DFT results

Formula & System & Method & Remark & Band velocity at E$_F$ normalised to the undoped value after correction for band folding by the dopant array & Retained spectral weight (unfolded band, Fermi surface) [%] & Sn band character at E$_F$ [%] & Contribution of the replaced host atom to the band at the Fermi surface before doping [%] \\
\hline
heavily doped InSb (F-43m) with 3.12% substitution of Sb by Sn ([Sn] = 4.5×10²⁰ cm⁻³) & periodic array of neutral dopants, at the undoped r2SCAN+rVV10 lattice, no spin-orbit coupling & TASK on r2SCAN geometries & not checked against measurements & 1.01 & 90 & 5.9 & 2.5 \\